DFT results

r2SCAN predicts that Cl substituting for B in TbRh3B2 [P6/mmm] (1 in 12) has a density of states N(E) averaged over approximately E_F ± 0.4 eV of 0.459 states/eV per atom, a spin polarization near the Fermi level of -19.64 %, a net spin magnetisation per cell of 36.62 μ_B and a largest atomic spin magnetic moment of 5.871 μ_B.

PBEsol predicts that monoclinic ZrTi3Si4O16 [C2] (remark: doubtful: it relaxed to a cell whose proportions differ from the given one's by over 8%) has a mean atomic volume of 9.1 Å³/atom.